Simulation summary

[DFT-PBEsol] Co4PtNi2 [R3m]: theoretical bandgap = 0.0 eV
[TM] TaH2 (tantalum dihydride) [Fm-3m], (111) face, 5.2 Å film: density of states within about 0.2 eV of the Fermi energy = 0.536 states/eV per atom
[DFT-HSE06] MnFeAl2 (110) surface [Cmcm], 4.1 Å film: theoretical bandgap = 0.0 eV
[r²SCAN+D3(BJ)] HfTi2Te6 [P-31m], sheet, 1 layer: mean NN distance = 2.794 Å, thickness between the outermost atoms = 3.435 Å, a-axis lattice constant = 6.668 Å
[r²SCAN+rVV10] V2Al3 [P4/m]: E_f = -0.3 eV per atom
[DFT-HSE06] ordered Ba0.5Sr0.5Cd2 [F-43m]: theoretical bandgap = 0.0 eV
[HISS] GeS2 (germanium(IV) sulfide) [Fdd2], (010) face, 9.4 Å film (remark: doubtful: it includes the strain energy of another functional's geometry): specific surface energy = 0.3 J/m²
[DFT-r2SCAN] Au3NbTe4 [P-43m], Cd incorporated on the Au sublattice, 1 in 12: theoretical largest energy gap near the Fermi level = 0.552 eV, theoretical gap between the highest occupied and lowest unoccupied levels = 0.152 eV
[SOGGA] WIr2In [P4/mmm], Ag substituting for In, 1 in 8: substitution energy E_sub = 0.0 eV
[DFT-r2SCAN] TiNbCu [P4/nmm]: K_0 = 146 GPa
[DFT-PBEsol] Ga4Al3As7 [P1], Zn incorporated on the Ga sublattice (site 2 of 2), 1 in 8: a-axis lattice constant = 5.667 Å, cell length b = 6.950 Å, cell length c = 9.002 Å, average bond length at the dopant site (4 nearest neighbors) = 2.432 Å, ΔV/V (per-atom volumes) = -0.388 %
[DFT-PBEsol] BaAu2In [R-3m], neutral Au vacancy, 32-atom cell, from the pure elements: formation energy E_f = 0.7 eV
[DFT-HSE06] TlSe-type In0.5Ga0.5Te (100) surface [I4/mcm], 4.1 Å film: VBM depth below vacuum = 5.4 eV
[DFT-PBEsol] wadsleyite (dimagnesium silicate), Mn incorporated on the Si sublattice, 1 in 8: total spin magnetic moment of the cell = 3 μB, maximum atom-resolved spin moment = 2.296 μB
[HSE06+D3] NaTaOCl4 [C2/m], sheet, 2 layers (remark: doubtful: the cells may differ in a second way, such as a distortion that only some of them made, so their differences needn't come from the stated change): E_vac − E_CBM = 4.6 eV
[HISS] Ti3Nb2C4 (001) surface [C2/m], 13.1 Å film: work function Φ = 3.4 eV
[DFT-PBEsol] Ca4NiO6 [R-3c], Co incorporated on the Ni sublattice, 1 in 4: substitution energy E_sub = -0.4 eV
[SevenNet-0 (machine-learned potential)] CsKI2O6 [Pm] (remark: doubtful: the cell and its end members may not have kept one structure): mixing energy relative to CsIO3 and KIO3 in the Pmn21 structure = 6.447 meV atom⁻¹
[HSE06+D3] CoAsO4 [C2/m], sheet, 2 layers: mean NN distance = 1.837 Å, thickness between the outermost atoms = 6.615 Å, average spacing between neighboring layers = 4.669 Å
[HISS] Sr2Ga2Ge (010) surface [C2/m], 8.4 Å film (remark: doubtful: it includes the strain energy of another functional's geometry): specific surface energy = 0.8 J/m²
[vdW-DF3-opt2] Hf3Sn2Se5Te5 [P1], neutral Hf vacancy (site 3 of 3), 30-atom cell (remark: doubtful: the cell, or its vacuum, may be too small for this result): density of states within about 0.4 eV of the Fermi energy = 0.353 states/eV per atom
[r²SCAN+D3(BJ)-ATM] Sr5Ca2 [C2/m], Ba incorporated on the Ca sublattice, 1 in 8 (remark: doubtful: it includes the strain energy of another functional's geometry): substitution energy E_sub = 0.0 eV
[DFT-PBEsol] RhAsP [P21] (remark: without LO-TO splitting): maximum zone-center phonon frequency (no LO-TO splitting) = 450 cm-1
[r²SCAN+D3(BJ)-ATM] ordered Sr0.8Ca0.2O [I4/m], Na incorporated on the Ca sublattice, 1 in 4 (remark: doubtful: the moment doesn't fit the electron count, so bands are partly filled on this k-mesh): total spin magnetic moment of the cell = 0.865 μB, maximum atom-resolved spin moment = 0.075 μB
[DFT-PBEsol] MgCoO3 (0001) surface [R-3], 18.0 Å film: total magnetic moment per atom = 0.2 μ_B/atom
[DFT (LDA)] YbNiC2 [Amm2]: density of states within about 0.4 eV of the Fermi energy = 3.440 states/eV per atom, spin polarization near the Fermi level = -5.47 %, maximum atom-resolved spin moment = 0.055 μB
[r²SCAN+D3(BJ)] Sn2GeSSe5 [Cm]: mass density = 5.499 g cm⁻³, mean NN distance = 2.551 Å, a-axis lattice constant = 6.439 Å, cell length b = 11.18 Å, cell length c = 6.184 Å, interaxial angle β in the conventional cell = 90.67 °
[HSE12] SrMoO4 (strontium molybdate(VI)) [Cmcm], (100) face, 11.4 Å film: theoretical bandgap = 6.1 eV
[HSE06+D3] ordered InSe0.5S0.5 [Pmn21], sheet, 3 layers: VBM depth below vacuum = 6.2 eV
[HISS] InGa3Se3S, Fe substituting for Ga (next to 1 In, 1 S and 2 Se) in a sheet, 1 in 12: E_vac − E_CBM = 5.0 eV
[r²SCAN+SOC] BeZn4Se3Te2 [Imm2]: hole effective mass (harmonic mean over directions) = 0.276 m0
[DFT-PBEsol] BaAl4 [I4/mmm]: density of states within about 0.4 eV of the Fermi energy = 0.295 states/eV per atom